Simulation summary

According to DFT-PBEsol, manganese at the coherent heterophase boundary joining the (111) plane of iridium to the (0001) plane of ruthenium (solute coverage 1 atom per 0.77 nm², 1:1 coincidence cell, 0° rotation, Ru strained 0.5% and 0.5%) (remark: the same calculation in r2SCAN missed its lab check; an idealized interface, with no sites tried inside the Ru; the conductor would break within itself first) has a Rice-Wang change in the work of separation per solute atom (negative if embrittling) (solute on the Ru fracture surface) of 1.18 eV. At the RPBE level, chromium at the sigma-3 (110) CSL twist boundary of body-centred cubic Mo (areal solute density 1/0.84 nm⁻²) (remark: only its sign in r2SCAN was checked against measurements) shows a Rice-Wang change in the work of separation per solute atom (negative if embrittling) (solute at its most stable site on either fracture surface) of 0.04 eV.